Calculated properties

Compound & Space group & System & Theory & Remark & Result \\
\hline
rutile GeO2 & P4_2/mnm & W interstitial migration, triply positive, unpaired electrons: 1 & r²SCAN & - & migration energy along [0 0 1] 2.40 eV; Em (3D, upper bound) 2.45 eV \\
diamond-cubic Si & Fd-3m & vanadium interstitial migration, net charge 0, unpaired electrons: 1 & r²SCAN & If the spin changes on the way, to 5 unpaired electrons, the barrier in r2SCAN could be as low as 1.18 eV; In HSE06 the form with 5 unpaired electrons is 0.09 eV lower, and its own barrier is 1.00 eV; If the spin changes on the way, to 3 unpaired electrons, the barrier in r2SCAN could be as low as 1.38 eV; If the spin changes on the way, to 3 unpaired electrons, the barrier in HSE06 could be as low as 1.12 eV & migration barrier for 3D diffusion 1.61 eV \\